Simulation summary

the reaction Al(N(CH3)2)Br* → Al(N(CH3)2)* + Br* on Al/Sc-terminated Al3Sc(111) by harmonic transition-state theory on rev-vdW-DF2 (remark: this method missed its lab check on barriers) → lg(k_fwd/s⁻¹) at 200 °C 9.7, lg(k_fwd/s⁻¹) at 300 °C 10.4, lg(k_fwd/s⁻¹) at 400 °C 10.9, log10 of the backward rate constant in site⁻¹ s⁻¹ at 300 °C and unit coverages 10.8
diamond cubic Si [Fd-3m], interstitial H next to interstitial O, net spin 0 μB at charge +1 and 1 μB at charge 0 by HISS (remark: one charge is never the lowest (negative U); this method missed its lab check) → donor level (+/0) above E_v 1.23 eV, donor level (+/0) below E_c 0.20 eV
MoO(OH)Cl2* + H* → MoOCl2* + H2O* step on the (110) surface of Mo by harmonic transition-state theory on RPBE//rev-vdW-DF2 (remark: the saddle is only one stage's, and another may be higher; DFT didn't follow the whole path; further bonds break past the saddle) → log₁₀(k_1/s⁻¹), forward step, per site with θ = 1 for each adsorbed reactant, T = 200 °C -0.1, log₁₀(k_1/s⁻¹), forward step, per site with θ = 1 for each adsorbed reactant, T = 300 °C 2.3, log₁₀(k_1/s⁻¹), forward step, per site with θ = 1 for each adsorbed reactant, T = 400 °C 4.0, log10 of the backward rate constant in site⁻¹ s⁻¹ at 300 °C and unit coverages 7.8
aqueous [Ni(OH)2(H2O)4]⁺, octahedral, doublet by B3LYP-D4/C-PCM with no outer waters → largest harmonic wavenumber 3821 cm^-1
Lu-doped polar orthorhombic Hf0.5Zr0.5O2 (Pca2₁) with Lu on 6.25% of cation sites and charge-compensating vacancies on 1.56% of O sites, mechanically free, single SQS configuration Hf15Zr15Lu2O63, uniform polarization flip, spacer layers turn polar and polar layers turn into spacers by HSE06 on r2SCAN+rVV10 geometries (remark: not checked against measurements) → transition-state energy for polarization switching, relative to the initial polar state 48.2 meV per formula unit
amorphous Al2O3 with 7.2×10¹⁴ OH/cm², isopropoxodimethylaluminium adsorbed on a full inhibitor layer of bis(dimethylamino)dimethylsilane (bound by SiMe2(NMe2)2 + H* → SiC4H12N* + C2H7N; 1.8 per nm²), lateral cell area: 1.11 nm² by transition-state theory on r2SCAN+rVV10 (remark: not checked against measurements; one patch of a glass that a learned potential made; the slab has a lower form; with estimated vibrations) → Arrhenius E_a for molecular desorption at 250 °C 1.94 eV, log10(ν_des / s⁻¹) for desorption of the intact molecule at 250 °C 21.5, log10(k_des/s⁻¹) for molecular desorption at 150 °C -1.7, log10(k_des/s⁻¹) for molecular desorption at 250 °C 2.7, log10(k_des/s⁻¹) for molecular desorption at 350 °C 5.7
polar orthorhombic (Pca21) Hf0.5Zr0.5O2 with Ti on 12.5% of the cation sites, (111)-oriented film at 0% biaxial strain, single Hf14Zr14Ti4O64 special quasirandom structure by r2SCAN+rVV10 (remark: not checked against measurements) → ε_r^S (static, mean) 27.7, out-of-plane static dielectric constant at fixed strain 26.7, mean high-frequency relative permittivity 5.14, static dielectric constant for E ∥ a (long axis), clamped cell 22.9, κ along b (static, fixed strain) 29.8, ε_c at fixed strain (static, polar axis) 30.3
CHCOH(a) → COH(a) + CH(a) on the rhodium (111) surface by harmonic transition-state theory on RPBE//rev-vdW-DF2 (remark: no saddle, as the path falls straight to the products) → lg(k_fwd/s⁻¹) at 200 °C 7.8, lg(k_fwd/s⁻¹) at 300 °C 8.7, lg(k_fwd/s⁻¹) at 400 °C 9.3, log10 of the backward rate constant in site⁻¹ s⁻¹ at 300 °C and unit coverages 3.1, log10 of the reaction probability per gas-surface collision at 300 °C 0.0
single Al interstitial in borosilicate glass containing four B per 15 Si atoms, average of the lowest-energy sites of the cells by DD-PBE0 on r2SCAN geometries (remark: not checked against measurements; the glass is a bond-switching model) → transition level (3+/+) above E_v 4.27 eV, donor level (+/0) above E_v 6.77 eV
gas-phase reaction CrCp2 → CrCp + Cp by a collision-limit estimate on ωB97M(2)//PBE0-D3(BJ) (remark: not checked against measurements; far from the other functionals; a ground state's spin is unsure) → log10 of the upper-bound first-order rate constant (s⁻¹) in the high-pressure limit at 200 °C -29.6, log10 of the upper-bound first-order rate constant (s⁻¹) in the high-pressure limit at 300 °C -20.8, log10 of the upper-bound first-order rate constant (s⁻¹) in the high-pressure limit at 400 °C -14.7
the aqueous cleavage of the Zr-N bond of Zr(OH)3-NHZr(OH)3 (a cluster model of the oxidised surface of a nitride of Zr) by HCl, 3 further explicit waters, etchant at 1 mol/L, its parts already together, a path on which the metal first binds the new group by ωB97M-V/SMD//B3LYP-D4 (remark: this method missed its lab check; rough, as its top isn't a saddle; the metal has fewer neighbors than in many solids, so may react far more easily than its film; the metal may hold too few waters; ωB97M-V's barriers on metals are below measured ones; forms with a further bridge, which can be much lower, were left out) → gas-phase electronic energy component of the Gibbs free energy of activation at 25 °C 36.1 kJ/mol, continuum solvation component of the Gibbs free energy barrier at 25 °C 35.5 kJ/mol, ZPE correction to the activation free energy at 25 °C -3.8 kJ/mol, thermal enthalpy part of the Gibbs energy barrier at 25 °C -2.8 kJ/mol, entropic barrier −TΔS‡ at 25 °C 4.0 kJ/mol
uncovered (0001) face of ruthenium, surface Ru atom (bonded to 9 Ru, and to W of the adsorbate; 0.1 Å above the adsorbate-free surface's top heavy atom) beside the adsorbed product of the step WCl5 → WCl4* + Cl*, areal coverage of 0.99 per square nanometer by PBEsol ΔSCF on r2SCAN+rVV10 geometries (remark: its lab check passed, but had no case like this; the product may have lower forms) → binding energy E_b of the ruthenium 3d5/2 level with respect to the Fermi energy after calibration to one experimental line 279.88 eV, binding energy offset of the ruthenium 3d5/2 photoemission peak from the substrate's own peak -0.11 eV
In-Ga-Zn oxide (amorphous, 1:1:2 metal atomic ratio), In atom (with a share of the trapped electrons; neighbours O at 2.14, 2.15, 2.29 and 2.31 Å; nearest metal In at 2.80 Å; 5.02 Å from the defect) at interstitial H (charge -1; as a hydroxyl; nearest metals Ga at 2.4 Å, In at 2.6 Å, Zn at 2.9 Å, Ga at 3.1 Å and Ga at 3.3 Å) by r2SCAN ΔSCF (remark: not checked against measurements; a learned potential made the glass; metals trap two of the electrons, and in HSE06 such forms are almost never as stable as charge +1; includes a lasting rearrangement of the glass; without the cell's charged background, about 0.2 eV higher per unit of positive charge) → In 3d XPS binding energy shift vs. the mean over In atoms in the defect-free film -0.32 eV
organosilicate glass (SiCOH) with CH3/Si = 1 (Si22C22O33H66 model), reaction Si-CH3 + HCl → Si-Cl + CH4 of one molecule with one Si-CH3 bond, pre-reaction complex at one representative 1.84 Å Si–C bond, attacked Si coordinated by 3 O and 1 C, leaving C by 3 H and 1 Si at 109°, 112° and 112° to that bond by r2SCAN+rVV10 (remark: the glass is a bond-switching model) → partial charge of the attacked silicon from Bader analysis 3.15 e, net atomic charge of the leaving C from Bader analysis -0.78 e, q_Bader(Cl of the molecule) -0.42 e, partial charge (Bader) on the transferred H 0.39 e
Si–O scission (cluster: Si(CH3)(OH)2-OH, model for: low-k OSG, etchant: H3PO4, solvent: water), 3 additional explicit water molecules, 1 M etchant, associative mechanism by PBE0-D3(BJ)/SMD//B3LYP-D4 (remark: this method missed its lab check; in ωB97M-V/SMD it lies below a neighboring minimum, so is no barrier from that side) → G_rel(TS2) at 25 °C (Si–O bond rupture, isolated reactants = 0) 59.3 kJ/mol
V_O in a-In-Ga-O (In:Ga = 1:1), number of atoms: 180, sample index: 2, Fermi level: CBM, reference: ½O2 by DFT (r2SCAN) (remark: a learned potential made the glass; not checked against measurements) → site-minimum formation energy, charge 0 2.75 eV
gaseous BiF, name: bismuth monofluoride by CCSD(T)//ωB97X-D3(BJ) (remark: not checked against measurements) → vertical IE 8.36 eV, adiabatic ionisation energy 8.34 eV, vertical EA 1.24 eV, adiabatic electron affinity 1.38 eV, vertical detachment energy (VDE) of the anion 1.39 eV
O substituting for one W atom at a depth of 1.2 Å in Si-terminated tetragonal WSi2(112), O moves off-site on relaxation by r2SCAN+rVV10 on rescaled rev-vdW-DF2 geometries (remark: the same calculation in rev-vdW-DF2 missed its lab check on pure metals; metastable, as the impurity lies lower away from the site) → E_sub (O from H2O(g) − H2(g), W to W(s)) 1.80 eV, energy of segregation from the corresponding site 5.1 Å deep to this site (negative if favorable) -1.59 eV
a single Re adatom at an A step (with a square microfacet) of Re(0001) by transition-state theory on r2SCAN+rVV10 (remark: this method missed its lab check on barriers; the prefactor is assumed, and may be tenfold off) → k_ex,down per path (T = 25 °C) 0.24 s⁻¹, k_ex,down per path (T = 100 °C) 100 s⁻¹, k_ex,down per path (T = 250 °C) 100000 s⁻¹, k_ex,down per path (T = 400 °C) 4.7e+06 s⁻¹
gaseous SiF3(NHMe)⁻, doublet, anion of: trifluoro(methylamino)silane by ωB97X-D3(BJ) (remark: the ion is at best metastable) → Hirshfeld charge of the silicon atom 0.18 e, least positive Hirshfeld partial charge among the fluorine atoms -0.30 e, highest Hirshfeld charge on any F atom -0.29 e, Hirshfeld charge on the methylamido ligand -0.27 e, Hirshfeld ρ_s(Si) 0.71, lowest Hirshfeld spin population on a single F atom 0.03
gaseous (diethylamino)trimethylsilane (SiMe3(NEt2)), Si atom (bonded to N and 3 C), isolated molecule by r2SCAN ΔSCF on r2SCAN+rVV10 geometries → Si 2p3/2 core-electron binding energy (CEBE) relative to vacuum after calibration to a single measured line 105.76 eV, Si 2p3/2 BE shift from Si with 4 bonded H neighbors in SiH4 vapor -1.34 eV, Si 2p3/2 CLS in the initial-state approximation, relative to Si bonded to 4 H in an isolated SiH4 molecule -0.66 eV, final-state contribution to the Si 2p3/2 core-level shift relative to Si bonded to 4 H in gas-phase SiH4 -0.68 eV
bare amorphous InGaZnO4, C atom (bonded to 3 H and C; 0.7 Å above the adsorbate-free surface's top heavy atom) of intact adsorbed AlEt3, coverage 0.86 per nm² by r2SCAN on r2SCAN+rVV10 geometries (remark: one small patch, and a learned potential made the glass; at best metastable, as a reacted form is lower) → net Bader charge of the carbon atom in the ground state 0.01 e, C Bader charge (core-hole state, incl. hole charge) -1.08 e, extra electrons in the adsorbate's Bader volumes with the core hole relative to the ground state (overestimate of charge transfer) 0.17
LaNi9Si2 [I4_1/amd, no. 141], r2SCAN lattice parameters and atomic positions by DFT (r2SCAN) → ballistic-limit conductance per cross-sectional area, current crossing the (001) plane 0.526 ×10¹⁵ S/m², ballistic-limit conductance per cross-sectional area, current crossing the (100) plane 0.289 ×10¹⁵ S/m², ballistic-limit conductance per cross-sectional area, current crossing the (110) plane 0.308 ×10¹⁵ S/m², ballistic-limit conductance per cross-sectional area, current crossing the (101) plane 0.475 ×10¹⁵ S/m², ballistic-limit conductance per cross-sectional area, current crossing the (111) plane 0.447 ×10¹⁵ S/m²
Ar + Sn system (two neutral atoms in free space), lowest state found, head-on (180° c.m. scattering), c.m. energies by scalar-relativistic r2SCAN (remark: not checked against measurements) → r_min(E = 1000 eV) 0.592 Å, r_min(E = 3000 eV) 0.3992 Å
4H-CSi, interstitial carbon next to interstitial oxygen, 4H polytype, charge -1, spin 1/2, about Cs symmetry, nucleus: O with 1 C at 1.42 Å and 3 Si at 1.93 to 1.94 Å, part of the defect, 2.22 Å from the atom with the most spin by r2SCAN on HSE06 geometries (remark: in a test radical the isotropic part was over 25% off the all-electron value) → isotropic ¹⁷O hyperfine constant A_iso 2.27 MHz, A_dip(¹⁷O) (A∥ = A_iso + 2A_dip) -1.05 MHz
vacant O site near the boundary between non-crystalline Al2O3 and non-crystalline In3GaZn2O8, in the amorphous In3GaZn2O8, 0.4 Å away from interface 1 by DFT (r2SCAN) (remark: one site in one model; one charge is only metastable; a lower structure may be missing; the same calculation in HSE06 missed its lab check) → E_t − E_v (+2/+1), a-In3GaZn2O8 2.89 eV
baddeleyite-type HfO2, nitrogen dopant on an oxygen site next to interstitial hydrogen, charge -1, spin 1/2, on the O site with 3 Hf at a mean 2.08 Å, about C1 symmetry, nucleus: Hf with 7 O at 2.05 to 2.26 Å, 5.71 Å from the atom with the most spin by r2SCAN on HSE06 geometries (remark: this charge is never the stable one) → spin density integrated over the atom's Voronoi cell 0.013 electrons
amorphous Si2N2O, one H2O molecule, at one cell's lowest site, centred 2.23 Å from the nearest atom of the undisturbed glass, closest contact H to N 1.69 Å by r2SCAN on r2SCAN+rVV10 geometries (remark: not checked against measurements; a learned potential made the glass; for the intact gas, which may also react with the glass) → E(host + dissolved gas) − E(host) − E(free gas) -0.49 eV
Se vacancy with added 2 F near the interface of amorphous HfO2 on monolayer WSe2, 1.6 Å inside the WSe2 monolayer, measured from interface 1 by HSE06+D3(BJ) (remark: one site in one model; this method missed its lab check) → A_iso(183W) of the atom with the highest spin population, q = -3 6.0 MHz
In-Ga-Zn oxide (amorphous, 2:1:1 metal atomic ratio), O atom (bonded to 3 In at 2.06 to 2.20 Å), quenched sample no. 5, free of defects by r2SCAN with semicore states (remark: such values missed their lab check; a learned potential made the glass) → oxygen-17 quadrupolar coupling C_Q 3.66 MHz
β-Si3N4 [P63/m], Sn on Si's site, charge -2, Sn relaxed off the site, like an interstitial beside a vacancy, no free-carrier scattering, 1e20 defects/cm³, averaged over directions by PBEsol (partly with r2SCAN force constants) + T-matrix and Boltzmann transport (remark: the same calculation in r2SCAN missed its lab check on dopants that give free carriers; the defect's scattering is probably a little low; this method makes the pure crystal's conductivity far too high; a defect's relative effect may be much too large) → phonon thermal conductivity degradation (T = 300 K) 67 %
second transition state in the aqueous cleavage of the Si-Cl bond of SiCl3-Cl by HF2⁻, 3 further explicit waters, etchant at 1 mol/L, associative path; at this point: Si-Cl breaks by ωB97M-V/SMD//B3LYP-D4 → WBI of the Si–Cl bond to the leaving group 0.27, IAO atomic charge at the Si centre 1.37 e, intrinsic atomic orbital (IAO) charge of the departing chlorine -0.66 e